With DFT-r2SCAN, we obtain for Co5Ga3 in Cmmm a magnetization of 0.76 T and a spin polarization at EF of 43 %.

Calculations on WTa3 in #123 with DFT-r2SCAN yield a Drude plasma energy ħΩ_p of 8.18 eV, an rms band velocity at the Fermi level of 6.74 ×10⁵ m/s, a ρ·λ of 5.25 ×10⁻¹⁶ Ω m², a minimum plasma frequency of 8.03 eV, a maximum plasma frequency of 8.48 eV and a product of bulk resistivity and mean free path (ρ0λ) along the optimal axis of 4.80 ×10⁻¹⁶ Ω m².